Computed values

Q: What does HSE06 on r2SCAN geometries give for an extra Na atom in organosilicate glass (SiCOH) whose bridges are one-quarter CH₂ (net charge +1, mean of the cells) (remark: not checked against measurements; the glass is a bond-switching model)?
A: The barrier to migrate 10 Å from its lowest site is 0.68 eV.

Q: What does DD-PBE0 on r2SCAN geometries give for an excess Cu atom in non-crystalline Al₂SiO₅ (net charge +1, mean of the cells) (remark: not checked against measurements; a learned potential made the glass)?
A: The barrier to migrate 10 Å from its lowest site is 1.37 eV.

Q: What does DD-PBE0 on r2SCAN geometries give for an extra Ru atom in amorphous HfO2 (charge 0, mean over cells) (remark: not checked against measurements; a learned potential made the glass; a lower path may be missing)?
A: The barrier to migrate 10 Å from its lowest site is 3.21 eV.

Q: What does DFT (r2SCAN) give for an extra Ru atom in organosilicate glass (SiCOH) with one methyl group to three Si (charge 0, mean over cells) (remark: not checked against measurements; the glass is a bond-switching model; a saddle is unconfirmed; a lower path may be missing)?
A: The barrier to migrate 10 Å from its lowest site is 2.36 eV.

Q: What does PBEsol on r2SCAN geometries give for interstitial Mo in Si-rich a-SiN:H (13 at.% H) (net charge +1, mean of the cells) (remark: not checked against measurements; the glass is a bond-switching model; an electronic state is unsure)?
A: The barrier to migrate 10 Å from its lowest site is 3.40 eV.

Q: What does HSE06 on r2SCAN geometries give for an excess Cu atom in non-crystalline Zn₂SiO₄ (net charge +1, mean of the cells) (remark: not checked against measurements; a learned potential made the glass)?
A: The barrier to migrate 10 Å from its lowest site is 1.35 eV.

Task: estimate the HSE06 on r2SCAN geometries result for an extra Cu atom in hydrogenated amorphous silicon, with 10% H (charge +1, mean over cells) (remark: not checked against measurements; a learned potential made the glass).
Answer: barrier to migrate 10 Å from its lowest site 1.13 eV

Q: What does PBEsol on r2SCAN geometries give for an excess Zn atom in non-crystalline AlN (net charge 0, mean of the cells) (remark: not checked against measurements; a learned potential made the glass; a lower path may be missing; charge or spin leaves the guest in some cells)?
A: The barrier to migrate 10 Å from its lowest site is 2.88 eV.